Simulation summary

potassium iododichloride (C2/c, monoclinic)
functional: r²SCAN
direction-averaged optical dielectric constant: 2.804
isotropically averaged refractive index n(λ → ∞): 1.675

Zr₃MoRh₂ (P4/mmm, tetragonal)
functional: PET-OMat-S (machine-learned potential)
lowest optical-branch frequency at the BZ center (negative for an imaginary mode): 68.53 1/cm

MgScAlHfN4 (P2/m)
functional: SCAN
directionally averaged hole effective mass (harmonic mean): 0.612 m0

InAl₂GaBAs₅ (Cm, monoclinic), +3% biaxial strain parallel to (001), zero out-of-plane strain
functional: PBEsol+D3
calculated energy band gap: 0.4 eV

La₂Rh₂AlSi (P4mm, tetragonal)
functional: TM
formation enthalpy: -0.9 eV atom⁻¹

Ba2CaPbSe4 (P2/m)
functional: optPBE-vdW
remark: doubtful
m_e*: 0.48 m0

CaZn₃O₄ (Pm3̄m, cubic)
functional: PET-OMAD-S (machine-learned potential)
bulk elastic modulus: 162 GPa

Fe2NiB2 (P2/m)
functional: r2SCAN+rVV10
total magnetic moment per atom: 1.0 μB per atom

SrCuSb (P-6m2), on the lattice of SrPtSb
functional: PBEsol
DOS within ~0.2 eV of E_F: 0.229 states/eV per atom
Fermi-surface average of v_F: 3.654 10⁵ m/s
orientationally averaged unscreened plasma frequency: 1.900 eV
bare in-plane plasma frequency ω_p,ab: 2.096 eV
Drude ħω_p (c-axis component): 1.429 eV
ρ × λ (directional average): 63.92 10⁻¹⁶ Ω m²

CsCl-type PtAl
functional: HSE03
remark: without LO-TO splitting
maximum zone-center phonon frequency (no LO-TO splitting): 216 1/cm

Ga₄SnSb₂Se (I4̄2m, tetragonal)
functional: PBEsol
bulk elastic modulus: 49 GPa

rubidium hexachlorozirconate (R3̄, rhombohedral), +1.2% isotropic strain within the (112̄0) plane
functional: r2SCAN+D3(BJ)
calculated smallest direct gap: 3.964 eV

SrPdO₃ (P6₃22, hexagonal)
functional: HSE06
formation enthalpy: -1.5 eV atom⁻¹

In₃GaAsPSb₂ (Cm, monoclinic), -1.5% isotropic strain within the (001) plane
functional: r²SCAN
lowest optical-branch frequency at the BZ center (negative for an imaginary mode): 36.30 1/cm

TiGa₂Al (I4/mmm, tetragonal)
functional: HSE06
V/N: 15 Å^3/atom

CaCu4Bi2 (R-3m)
functional: optB88-vdW
remark: doubtful: it includes the strain energy of another functional's geometry
formation enthalpy: -0.1 eV atom⁻¹